formula; method; remark; n-type Schottky barrier [eV]; p-type Schottky barrier [eV]
PtSi on Si(001), with segregated Sn; r2SCAN with HSE06 band edges; this method failed its lab check; 0.79; 0.33